Calculated properties

Formula; Case; Theory; Remark; Binding energy (positive if bound) relative to 2 separate atoms of interstitial H 9.1 Å into the In0.5Ga0.5As (Fermi level at the VBM of In0.5Ga0.5As) [eV]; Binding energy (positive if bound) relative to 2 separate atoms of interstitial H 9.1 Å into the In0.5Ga0.5As (Fermi level at mid-gap of In0.5Ga0.5As) [eV]
regular As-As bond with added 2 H near the interface of Al2O3 on As-terminated In0.5Ga0.5As(001); 1.2 Å into the In0.5Ga0.5As from interface 1, the upper As-terminated (001) face of In0.5Ga0.5As against Al2O3; DFT (r2SCAN); "one site in one model; includes a wider rearrangement of the stack; not checked against measurements"; 1.65; 1.65